Task: estimate the optB88-vdW//rev-vdW-DF2 result for Ru(Me-amd) adsorbed on Ru(10-15) precovered with 13.3 O per nm² (1.35 nm² cell, Me-amd: N,N'-dimethylacetamidinate) (remark: the same calculation in rev-vdW-DF2 missed its lab check on clean surfaces; the layer rearranges into a higher form than its reference, and a lower one may exist; the search may have missed a lower arrangement of the layer).
Answer: E_form using solid Ru and CH₄, NH₃ and H₂ gases as references 3.99 eV

Q: What does rev-vdW-DF2 give for RhCp(cyclo[CCH₂CH₂CHCHCH₂CH₂CH]) adsorbed on Rh(100) (remark: this method missed its lab check; an adsorbate's ring lies on the surface, and has nearly left its metal)?
A: The formation energy E_f with respect to solid rhodium and gaseous CH₄ and H₂ is 10.42 eV.

Task: estimate the RPBE//rev-vdW-DF2 result for adsorbed Ir(CH₂CH) on Ir(100) (remark: the same calculation in rev-vdW-DF2 missed its lab check).
Answer: formation energy E_f with respect to solid iridium and gaseous CH₄ and H₂ 2.52 eV

Task: estimate the RPBE//rev-vdW-DF2 result for O adatom on Mo(321) already carrying 7.2 Cl atoms/nm² (1.11 nm² surface supercell) (remark: the same calculation in rev-vdW-DF2 missed its lab check on clean surfaces).
Answer: formation energy with H₂O(g) and H₂(g) as reference states -0.76 eV and adsorption energy penalty vs. the clean surface (positive = weaker binding) 0.66 eV

Task: estimate the HSE06 hybrid DFT result for substitutional C on the Si site near the interface of SiO₂ on the polar faces of 4H-SiC, model 3 (0.8 Å into the 4H-SiC from interface 1, the Si face, (0001), of 4H-SiC against SiO2, at a site bonded to 3 C + 1 O, Fermi level at the VBM of 4H-SiC, against graphite and Si) (remark: one site in one model; its rebonding leaves an atom further out short of a bond; not checked against measurements).
Answer: E_f (q = +2) 5.05 eV